DFT results

dissociation of adsorbed CH2CH2CO into adsorbed CHCH2CO and H on Ir(100) | r²SCAN+rVV10//rev-vdW-DF2 (remark: the same calculation in rev-vdW-DF2 missed its lab check) | activation barrier from the adsorbed reactant: 0.36 eV
surface step SiH3CH3(ads) → CH3(ads) + SiH3(ads) on Co/Si-terminated CoSi(100) with a preadsorbed CH2CHCH2 coverage of 3.4 nm⁻², in-plane cell area 1.17 nm² | rev-vdW-DF2 (remark: this method missed its lab check on clean surfaces' barriers; the layer rearranges into a higher form than its reference, and a lower one may exist) | activation barrier from the adsorbed reactant: 1.11 eV | reverse activation barrier from the separately adsorbed products: 0.83 eV | energy of the transition state relative to the gas-phase reactant: 0.41 eV
the reaction CH3CH2OH* → CH3CHOH* + H* on Mo(110) precovered with 1.1 PhMe per nm², 1.75 nm² cell | optB88-vdW//rev-vdW-DF2 (remark: the same calculation in rev-vdW-DF2 missed its lab check on clean surfaces' barriers) | activation barrier from the adsorbed reactant: 0.76 eV | reverse activation barrier from the separately adsorbed products: 1.17 eV
reaction W(C6H6)2* → W(cyclo[CCHCHCHCHCH])(C6H6)* + H* on W(110) | optB88-vdW//rev-vdW-DF2 (remark: the same calculation in rev-vdW-DF2 missed its lab check) | activation barrier from the adsorbed reactant: 0.68 eV | energy of the transition state relative to the gas-phase reactant: -1.00 eV
the reaction Al(N(CH3)2)3Cl* → Al(N(CH3)2)3* + Cl* on Al/Cu-terminated θ-CuAl2(101) | RPBE//rev-vdW-DF2 (remark: the surface itself rearranges) | activation barrier from the adsorbed reactant: 0.55 eV
the reaction Al(Me-amd)(C2H5)2* → Al(C2H5)2* + Me-amd* on Al/Cu-terminated η2-CuAl(001) (axes b < c < a), Me-amd: N,N'-dimethylacetamidinate | optB88-vdW//rev-vdW-DF2 (remark: the same calculation in rev-vdW-DF2 missed its lab check) | activation barrier from the adsorbed reactant: 0.41 eV | energy of the transition state relative to the gas-phase reactant: -1.70 eV
RuF3(ads) → RuF2(ads) + F(ads) on RuAl(110) with mixed Al/Ru termination | r²SCAN+rVV10//rev-vdW-DF2 (remark: the same calculation in rev-vdW-DF2 missed its lab check; the energy of spin polarization is rev-vdW-DF2's; the slab's lower magnetic state isn't used; further bonds break past the saddle) | activation barrier from the adsorbed reactant: 0.65 eV
reaction Ni(iPr-amd)2* → Ni(CH3CH(CH2)NC(CH3)NCH(CH3)CH3)(iPr-amd)* + H* on Al/Ni-terminated NiAl(110) precovered with 21.9 Ni per nm², 1.64 nm² cell, iPr-amd: N,N'-diisopropylacetamidinate | r²SCAN+rVV10//rev-vdW-DF2 (remark: the same calculation in rev-vdW-DF2 missed its lab check on clean surfaces' barriers; may include the slab's own magnetism; the barrier may be far too high, as the path may not begin at the reactant's lowest pose; the surface itself rearranges; the program warned about an electronic state) | activation barrier from the adsorbed reactant: 1.49 eV
loss of one H atom from adsorbed CH3CH2I to the Ru(0001) surface, leaving CH2CH2I* and H*, at a CH2CHCHCH2 precoverage of 2.0 per nm², in-plane cell area 1.02 nm² | r²SCAN+rVV10//rev-vdW-DF2 (remark: the same calculation in rev-vdW-DF2 missed its lab check on clean surfaces' barriers; the saddle is mainly another motion than the bond's breaking; further bonds break past the saddle; the top lies below the separated reactants or products) | activation barrier from the adsorbed reactant: 0.11 eV
reaction Ti(CH3)Cp2* → Ti(CH3)(Cp)* + (Cp)* on Si-terminated TiSi(210) (axes b < c < a) | optB88-vdW//rev-vdW-DF2 (remark: the same calculation in rev-vdW-DF2 missed its lab check; the barrier may be too low, as DFT didn't follow the whole path) | activation barrier from the adsorbed reactant: 0.29 eV
dissociation of adsorbed Rh(CH2CHCH2)2 into adsorbed Rh(CH2CHCH2)(CH2CHCH) and H on Rh(100) | RPBE//rev-vdW-DF2 | activation barrier from the adsorbed reactant: 0.44 eV
splitting of surface-bound CH3CHCH3 into surface-bound CH3CHCH2 and one hydrogen adatom on the silicon/titanium-terminated (131) face of C54 TiSi2 (a-axis shortest, c-axis longest) | rev-vdW-DF2 (remark: this method missed its lab check) | activation barrier from the adsorbed reactant: 0.68 eV
the reaction PF2* → PF* + F* on Pt(111) | optB88-vdW//rev-vdW-DF2 (remark: the same calculation in rev-vdW-DF2 missed its lab check) | activation barrier from the adsorbed reactant: 1.15 eV
CH3CHCH(ads) → CH3CCH(ads) + H(ads) on Al-terminated D023-ZrAl3(110) | optB88-vdW//rev-vdW-DF2 (remark: the same calculation in rev-vdW-DF2 missed its lab check) | activation barrier from the adsorbed reactant: 1.03 eV
decomposition of SiHCl3* to SiHCl2* + Cl* over silicon-terminated tetragonal WSi2(112) with preadsorbed fluorine (14.5 atoms/nm²), in-plane cell area 1.24 nm² | rev-vdW-DF2 (remark: this method missed its lab check on clean surfaces' barriers; the surface itself rearranges; the layer rearranges into a lower form than its reference; the layer has a lower arrangement that the search missed; counts from the reactant's rearranged layer; the top may be too high, as its layer is in a higher form than the reactant's; may include a further rebuilding of the surface; only an estimate, as no saddle converged) | activation barrier from the adsorbed reactant: 2.29 eV
Si(CH3)2(OC(CH3)(CHC(CH3)(O)))* → Si(CH3)(OC(CH3)(CHC(CH3)(O)))* + CH3* on the Cu(111) surface | r²SCAN+rVV10//rev-vdW-DF2 (remark: the same calculation in rev-vdW-DF2 missed its lab check) | activation barrier from the adsorbed reactant: 1.17 eV